First-principles data

r²SCAN predicts that Ru (ruthenium metal) (P63/mmc, No. 194) ([0001] compression with full transverse and shear relaxation) has a separation r(Ru–Ru) of the neighboring atoms pulled apart most under compression to 10% strain of 2.807 angstrom, a separation r(Ru–Ru) of the neighboring atoms pulled apart most under compression to 12% strain of 2.847 angstrom, a separation r(Ru–Ru) of the neighboring atoms pulled apart most under compression to 14% strain of 2.893 angstrom, a separation r(Ru–Ru) of the neighboring atoms pulled apart most under compression to 16% strain of 2.949 angstrom and a separation r(Ru–Ru) of the neighboring atoms pulled apart most under compression to 18% strain of 3.037 angstrom.